DFT results

r2SCAN meta-GGA gives a neutral Nb vacancy in TaNbMoSi6 in P2 (36-atom cell) a DOS within ~0.4 eV of E_F of 0.280 states/eV per atom.
HSE06@PBE predicts that a slab model of the (0001) surface of silica (roughly 7 angstroms thick) has an ionization potential (IP) of 9.89 eV.
DFT (PBEsol) predicts that a neutral N vacancy defect (VN) (site 1 of 4) in trigonal CrMoN2 in P3m1 (32-atom host supercell, chemical potentials taken from the elemental phases) has a defect formation enthalpy ΔH_f of 1.52 eV.
DFT-LDA predicts that orthorhombic Al5NP4 in Imm2 (remark: doubtful: it includes the strain energy of another functional's geometry) has a formation energy of -0.69 eV atom⁻¹.
HSE06 hybrid DFT predicts that an ultrathin sheet of sodium hydroxide has a calculated largest E_g near the Fermi energy of 4.986 eV and a calculated energy separation between the highest filled and lowest empty states of 4.986 eV.
DFT (PBEsol) predicts that BaSrGa4Te8 in C2 has a lattice parameter along the a axis of 10.64 Å, a lattice parameter b of 8.298 Å and a c of 10.63 Å.
DFT (PBE) predicts that orthorhombic In2GaAl2Sb5 in Imm2 has a formation energy of -0.14 eV atom⁻¹.
revPBE predicts that the (111) surface of CaCd3 in Pm-3m (5.3 Å film) has a specific surface energy of 0.54 J/m^2.